DFT results

Crystal, Space group, System, Method, ΔHf [eV/atom], expt.
LuScGe2, Pmmn, -, r²SCAN, -0.9, -
TlNaS, "Pnma, #62", -, r²SCAN, -0.8, -
ordered Mg0.5Zn0.5S, "R3m, #160", -, HSE06, -1.3, -
MnCoRbO4, "P21/m, #11", -, r2SCAN+U, -1.7, -
YCa3O4, "Pm-3m, #221", -, r²SCAN, -3.1, -
Al4AgNaK2S8, "P212121, #19", -, r2SCAN+rVV10, -1.3, -
Tc11Ge, Pmm2, no spin, r²SCAN, 0.0, -
PbBaSi, "Pmn21, #31", -, r²SCAN, -0.5, -
Ag2MgSiSe4, I-4, -, r²SCAN, -0.6, -
rocksalt CaO, "Fm-3m, #225", -, r²SCAN, -3.2, "formation enthalpy = -634.9 kJ/mol (cubic, 298 K)"
Cd2BiBF4, "I-42d, #122", -, HSE06, -2.0, -
MnTiH4, "P4/mmm, #123", -, r²SCAN, -0.3, -
ZnIn2Se4, I-4, -, r2SCAN+rVV10, -0.7, -
GeSiBr, P63/mmc, -, rev-vdW-DF2, -0.3, -
YThN2, I41/amd, -, r2SCAN+rVV10, -1.9, -
CuAgSb2Se4, "P21/c, #14", -, r²SCAN, -0.2, -
Cr2PN3, "Cmc21, #36", -, r²SCAN, -0.5, -
Sr2Ir, Fm-3m, -, r2SCAN+rVV10, -0.1, -
VPbTl2O4, "P21/m, #11", -, r2SCAN+U, -1.5, -
In4S3, "P2/m, #10", -, r²SCAN, -0.6, -
LiH, P63/mmc, -, r²SCAN, -0.4, "LiH (Fm-3m): formation enthalpy = -90.5 kJ/mol, or -0.469 eV/atom (298.15 K)"
NiCsF3, "Pm-3m, #221", -, HSE06, -2.6, -
TiPtSb, F-43m, -, LDA, -0.6, -
Cu10Si3, "P-43m, #215", -, r²SCAN, 0.0, -